Calculated properties

According to N12, a (11-20)-oriented Ta<sub>3</sub>NbC<sub>2</sub>N<sub>2</sub> surface [No. 187] (4.5 Å film) has a theoretical VBM–CBM gap of 0.0 eV.